DFT results

rev-vdW-DF2 gives ordered W0.5Mo0.5Se0.5S1.5 in #156 a mass density of 6.792 g/cm^3, an average nearest-neighbor distance ⟨dNN⟩ of 2.436 Å, a unit-cell parameter a of 3.201 Å, a cell parameter along the c axis of 12.53 Å and an avg. distance from S to its 3 NNs of 2.417 Å.

GGA-PBE predicts that Sc2B2S5O in #5 has a mass density of 2.714 g/cm^3, an average nearest-neighbor distance ⟨dNN⟩ of 1.809 Å, a unit-cell parameter a of 9.989 Å, a b lattice parameter of 5.723 Å, a cell parameter along the c axis of 7.269 Å and a conventional-cell β of 122.1 deg.